Calculated properties

O vacancy plus S close to the interface between Al2O3 and the (0001) face of GaN, 0.8 Å into the amorphous Al2O3 from interface 1, the Ga face, (0001), of GaN against Al2O3 / HSE06 (remark: one site in one model; a lower structure may be missing; not checked against measurements) / energy gain on capture of a neutral S atom from vacuum (Fermi level at the centre of the GaN gap, positive if exothermic): 3.61 eV